Calculated properties

Ta6MnGa2 [P-62m, hexagonal] | r²SCAN | reflectance (λ = 450 nm): 52 % | reflectance (λ = 550 nm): 55 % | reflectance (λ = 633 nm): 56 % | reflectance (λ = 650 nm): 56 %
Sc4PtZnGa2 [R-3m, rhombohedral] | r²SCAN | reflectance (λ = 450 nm): 46 % | reflectance (λ = 550 nm): 47 % | reflectance (λ = 633 nm): 49 % | reflectance (λ = 650 nm): 49 %
MgPd5 [C2/m, monoclinic] | r²SCAN | reflectance (λ = 450 nm): 58 % | reflectance (λ = 550 nm): 61 % | reflectance (λ = 633 nm): 65 % | reflectance (λ = 650 nm): 65 %
ScTi3Ir4 [P4/mmm, tetragonal] | r²SCAN | reflectance (λ = 450 nm): 53 % | reflectance (λ = 550 nm): 54 % | reflectance (λ = 633 nm): 54 % | reflectance (λ = 650 nm): 54 %
HoPt4In [F-43m] | r²SCAN | reflectance (λ = 450 nm): 52 % | reflectance (λ = 550 nm): 60 % | reflectance (λ = 633 nm): 54 % | reflectance (λ = 650 nm): 53 %
CaNi5P2 [Immm, orthorhombic] | r²SCAN | reflectance (λ = 450 nm): 49 % | reflectance (λ = 550 nm): 51 % | reflectance (λ = 633 nm): 56 % | reflectance (λ = 650 nm): 57 %
La2YCo2B2N3 [I4/mmm] | r²SCAN | reflectance (λ = 450 nm): 36 % | reflectance (λ = 550 nm): 40 % | reflectance (λ = 633 nm): 41 % | reflectance (λ = 650 nm): 41 %
Ca2NiZn4Ga3 [P-4m2, tetragonal] | r²SCAN | reflectance (λ = 450 nm): 58 % | reflectance (λ = 550 nm): 60 % | reflectance (λ = 633 nm): 59 % | reflectance (λ = 650 nm): 61 %
MnFe2Ru [F-43m] | r²SCAN | reflectance (λ = 450 nm): 59 % | reflectance (λ = 550 nm): 64 % | reflectance (λ = 633 nm): 64 % | reflectance (λ = 650 nm): 63 %
HfCuAu2 [Pmmn, orthorhombic] | r²SCAN | reflectance (λ = 450 nm): 45 % | reflectance (λ = 550 nm): 51 % | reflectance (λ = 633 nm): 55 % | reflectance (λ = 650 nm): 56 %
Cu6Au2Ga [C2/m, monoclinic] | r²SCAN | reflectance (λ = 450 nm): 60 % | reflectance (λ = 550 nm): 68 % | reflectance (λ = 633 nm): 73 % | reflectance (λ = 650 nm): 75 %
SrMgZn2Ge2 [P-3m1, trigonal] | r²SCAN | reflectance (λ = 450 nm): 59 % | reflectance (λ = 550 nm): 56 % | reflectance (λ = 633 nm): 52 % | reflectance (λ = 650 nm): 51 %